Calculated properties

Q: What does DFT-LDA give for the (100) surface plane of AlScGe (space group P4/nmm, tetragonal) (11.6 Å film)?
A: The computed Eg is 0.00 eV.

Q: What does rVV10 give for a 2D sheet of VZrHfS₆ (space group P312, trigonal) (1 layer)?
A: The E_f is -1.31 eV/atom.

Q: What does DFT (PBEsol) give for the (11-20) surface plane of Ir₂HfSc₂ (space group P-3m1, trigonal) (6.7 Å film)?
A: The specific surface energy is 1.82 J/m².

Q: What does DFT (PBEsol) give for Al₃BiO₆ (space group C2, monoclinic)?
A: The electron effective mass is 0.65 m₀.

Q: What does DFT (PBEsol) give for AlPt₈ (space group I4/mmm, tetragonal) (remark: without LO-TO splitting)?
A: The top zone-centre optical mode is 244 1/cm.

Task: estimate the r2SCAN meta-GGA result for Ta4CoIr3Ge4 (space group R3m).
Answer: alloy formation enthalpy from the P-43m parent compounds TaCoGe and TaIrGe 12.42 meV atom⁻¹

Task: estimate the DFT-LDA result for a (010)-oriented film of silver(II,III) oxide (about 9 Å thick, with N for the outermost O).
Answer: computed Eg 0.00 eV

Q: What does SCAN give for the (110) surface plane of antifluorite dimagnesium carbide (3.8 Å film) (remark: doubtful: it includes the strain energy of another functional's geometry)?
A: The specific surface energy is 1.33 J/m².